DFT results

Cd4ZnSTe4 in R3m, -1.5% biaxial strain in the (11-20) plane / r2SCAN0 / calculated electronic band gap: 2.07 eV
NbCdGa2 in P4/mmm / MS-PBEl / calculated electronic band gap: 0.00 eV
rhombohedral CaIn2TiO6 in R3, No. 146 / LDA+U / calculated electronic band gap: 2.68 eV
KAs4O6Br in P6/mmm / GGA-PBEsol / calculated electronic band gap: 2.97 eV